Computed values

rock-salt InSe [Fm-3m, no. 225], Na at the In position (Na(In)), 1 in 16
functional: r2SCAN+SOC
substitution energy: -1.72 eV